Calculated properties

Crystal  Space group  Method  Maximum sphere-projected spin moment [μB]
tetragonal Ti$_2$FeGa  P4/mmm, #123  r2SCAN  1.99